formula  symmetry  system  method  remark  result  expt.
PbRbAs  P6_3mc  neutral vacant As site (Va(As)), 24-atom cell  r2SCAN+rVV10  -  theoretical gap between filled and empty levels 0.000 eV  -
ZnRu2La2  C2/m  neutral native Zn interstitial (Zn(i)), 30-atom cell, from the pure elements  optPBE-vdW  doubtful: it includes the strain energy of another functional's geometry  formation energy 1.84 eV  -
ZnHgCdS3  C2  -  GLLB-SC  -  mean electron effective mass 0.22 electron masses  -
calcium wolframate (CaWO4)  P2/c  (0 1 0)-oriented surface, 11.5 Å film  HSE12+SOC  -  theoretical smallest direct gap 5.841 eV  -
Pt2CuAl  Pmmm  Ag substituting for Cu, 1 in 8  PBEsol  -  density of states within about 0.4 eV of the Fermi level 0.252 states/eV per atom  -
Ag2PbBr4  C2/m  (110) surface, 12.7 Å film  WC  doubtful: it includes the strain energy of another functional's geometry  surface energy 0.09 J/m²  -
Pd2S3  Pmmn  two-dimensional structure, 1 layer  r2SCAN+D3(BJ)  -  cleavage energy 0.31 J/m²  -
Ni3Rh2  R-3m  -  PBEsol  -  density of states within about 0.2 eV of the Fermi level 1.634 states/eV per atom; spin polarisation near the Fermi level -31.12 %; shear modulus (Hill average) 121.8 GPa; Young's modulus (Hill average) 312.6 GPa; elastic constant C11 442.5 GPa; elastic constant C12 166.5 GPa  -
AuY2P2O(1 1 0) surface  C2/m  11.5 Å film  HSE06  -  ionization potential 3.56 eV  -
FeLa2LiO6  R-3  S-for-O substitution (S(O)), 1 in 24  PBEsol  not the ground state  substitution energy 3.62 eV  -
Bi2Ti(1 0 0) surface  Fddd  4.3 Å film  r2SCAN  -  theoretical band gap 0.00 eV  -
AgCuSi4P6  Cm  -  r2SCAN  -  volume 18.6 Å³ per atom  -
In2Al2P3As  Fmm2  Sn substituting for As, 1 in 4  HSE06  -  substitution energy 2.47 eV  -
Ga5Rh6Sc  Cmmm  -  PET-OMat-S (machine-learned potential)  -  shear modulus (Hill average) 59.08 GPa; Young's modulus (Hill average) 158.8 GPa; Poisson's ratio (Hill average) 0.344; longitudinal speed of sound in a polycrystal 5.054 km/s; transverse speed of sound in a polycrystal 2.464 km/s; elastic Debye temperature 338.9 K  -
Al6C3N2  R-3m  -  vdW-DF3-opt2  -  theoretical gap between filled and empty levels 0.000 eV  -
ZnMg3O4(1 0 0) surface  Imm2  5.2 Å film  vdW-DF-C09  -  ionization potential 5.14 eV  -
AlCdAsS  R3m  -  HSE06  -  volume 23.9 Å³ per atom  -
shcherbinaite (divanadium pentoxide)  -  Cu-for-vanadium substitution (Cu(V)), 1 in 8  optB88-vdW  doubtful: it includes the strain energy of another functional's geometry  substitution energy 9.94 eV  -
Sb3Te4  Cmmm  -  r2SCAN  -  lattice constant b 12.23 Å; density 6.144 g/cm³; mean distance to the nearest neighbour 3.077 Å; mean distance from Sb to its 6 nearest neighbours 3.095 Å  -
Ba3SrIr8Cu2Sb6  Fmm2  -  PBEsol  -  formation energy -0.37 eV per atom  -
Sn3In8  C2/m  -  WC  -  density of states within about 0.4 eV of the Fermi level 0.453 states/eV per atom  -
Ga3AlNi2Y2  Cm  -  MACE-MPA-0 (machine-learned potential)  -  bulk modulus 82 GPa  -
CuAg6(11-20) surface  R-3m  7.1 Å film  HSE06  -  density of states within about 0.2 eV of the Fermi level 0.242 states/eV per atom  -
ruthenia (RuO2)  P4_2/mnm  -  MS2  -  density of states within about 0.4 eV of the Fermi level 0.506 states/eV per atom  -
V3Ag4  Fmmm  -  r2SCAN  doubtful: the cells may differ in a second way, such as a distortion that only some of them made, so their differences needn't come from the stated change  volume 15.6 Å³ per atom  -
geikielite (magnesium titanium trioxide)  -  Na-for-Mg substitution (Na(Mg)), 1 in 8  HSE06  -  theoretical widest gap near the Fermi level 4.804 eV; theoretical gap between filled and empty levels 0.000 eV; net spin moment of the cell 1 μB; largest spin moment on one atom 0.119 μB  undoped MgTiO3 (geikielite, R-3): band gap = 3.7 eV
Bi2PbS4  R-3m  two-dimensional structure, 2 layers  r2SCAN+rVV10  -  ionization potential 6.36 eV  -
Zn2CuPd6  Fmmm  -  HSEsol  -  theoretical band gap 0.00 eV  -
lithium hypomanganate (Li3MnO4)  Pmn2_1  F-for-O substitution (F(O)) (site 1 of 3), 6.25% F  HSE06  -  theoretical widest gap near the Fermi level 3.547 eV; theoretical gap between filled and empty levels 3.547 eV; net spin moment of the cell 9 μB; largest spin moment on one atom 2.494 μB  -
pyrite-type GeN2(0 0 1) surface  Pa-3  7.0 Å film  r2SCAN  -  theoretical band gap 1.35 eV  -
TiHfS2Se2  -  two-dimensional structure  HSE12s  -  theoretical widest gap near the Fermi level 0.956 eV; theoretical gap between filled and empty levels 0.956 eV  -
Y4CoPd  C2/c  (010) surface, 13.1 Å film  r2SCAN  -  density of states within about 0.2 eV of the Fermi level 1.136 states/eV per atom  -